First-principles data

Q: What does r2SCAN+rVV10 give for initially clean NiSi(010) (Pnma setting, b the shortest axis) after adsorption of 14.2 S/nm² (1.13 nm² surface cell) (remark: a rebuilt layer, which a real surface needn't reach; from a provisional projection; the starting surface has a lower form)?
A: The ICOHP before modification, averaged over the intact back bonds to the Ni and Si neighbors of surface Si that goes on to bind 1 added S is -2.22 eV and the ICOHP averaged over the intact back bonds from surface Si carrying 1 added S to its Ni and Si neighbors, after modification is -2.31 eV.